Computed values

compound & symmetry & case & experiment & functional & remark & result \\
\hline
hafnium zirconium nitride (Hf5ZrN6) & P-3m1, no. 164 & - & - & DFT-PBE & - & enthalpy of formation -1.8 eV atom⁻¹ \\
intermetallic TaNb2WCo8 & R3m, no. 160 & no spin & - & LAK & doubtful: it includes the strain energy of another functional's geometry & relative energy (reference: run with ferromagnetic initial moments) 410.7 meV per Co atom \\
In3AlP2As2 & Cm & - & - & HSE06@PBE & - & calculated energy gap 1.3 eV \\
rutile TiO2 & P42/mnm & -3% biaxial strain in the (110) plane & unstrained TiO2 (rutile, P42/mnm): smallest direct gap = 3.2 eV & GW (G₀W₀@PBE) & - & calculated direct gap Eg,dir 3.451 eV \\
intermetallic TiWNb2Co8 & P3m1, no. 156 & - & - & DFT-PBE & - & net magnetization 0.1 μB/atom \\
Al2BN3 & P63mc & - & - & DFT-PBEsol & - & hole eff. mass (directional harmonic avg.) 0.790 m0 \\
AlB2N2P & Cm, no. 8 & -1.5% uniaxial strain along [001] & - & PBE+D3(BJ) & - & ⟨ε⊥⟩ -0.032 % \\
indium aluminum arsenide (InAl3As4) & Amm2, no. 38 & -1.5% biaxial strain in the (010) plane & - & DFT-PBEsol & - & a-axis lattice constant 4.029 Å; b-axis lattice constant 8.264 Å; c-axis lattice parameter 11.37 Å; calculated density 4.345 g/cm³; ⟨dNN⟩ 2.462 Å; shortest Al nearest-neighbour distance 2.433 Å \\
LiGaGe-type ZnLiSb & - & - & - & DFT-PBEsol & - & V/N 20 A^3/atom \\
titanium nickel silicide (TiNiSi2) & P4/mmm, no. 123 & - & - & DFT-PBEsol & - & a-axis lattice constant 3.771 Å; c-axis lattice parameter 3.497 Å; calculated density 5.434 g/cm³; ⟨dNN⟩ 2.571 Å \\
cobalt telluride (CoTe) & P6_3/mmc, no. 194 & - & formation enthalpy = -37.6 kJ/mol (NiAs type, 298 K) & DFT-PBEsol & - & enthalpy of formation -0.1 eV atom⁻¹ \\
Cs3BrI2 & P4/mmm, no. 123 & +1% biaxial strain in the (001) plane & - & MACE-MPA-0 (machine-learned potential) & - & V/N 49 A^3/atom \\
intermetallic Ru3Rh & P-6m2, no. 187 & - & - & DFT-PBEsol & without LO-TO splitting & highest Γ-point phonon frequency 269 1/cm \\
yttrium scandium indium nitride (Y3Sc2InN6) & P2/m, no. 10 & -0.75% uniaxial strain along [100] & - & DFT-PBEsol & - & V/N 13 A^3/atom \\
cobalt vanadium ruthenium oxide (CoV2RuO6) & R3, no. 146 & - & - & DFT (LDA) & - & net magnetization 0.3 μB/atom \\
HfSSe & - & 2D sheet & - & r²SCAN+rVV10 & doubtful & E_vac − E_VBM 6.2 eV \\